Calculated properties

We ran r2SCAN on a neutral In-on-Ga antisite (InGa) in IGZO (InGaZnO₄) (R3m) (28-atom cell, from the pure elements) (remark: doubtful: it includes the strain energy of another functional's geometry) and found that its E_form is 1.28 eV.

We ran SevenNet-0 (machine-learned potential) on a neutral Ga-on-B antisite (GaB) (site 2 of 5) in Lu₂AlGaB₈ (Amm2) (24-atom cell, from the pure elements) and found that its E_form is 2.43 eV.

We ran PBEsol on a neutral Ru vacancy in TaRu3 (Pm-3m) (32-atom cell, Ta-rich) and found that its E_form is 2.35 eV.

When a neutral O vacancy (next to 1 V) in VNbMo2O10 (P4mm) (28-atom cell, from the pure elements) is calculated with PBE, the E_form is 2.99 eV.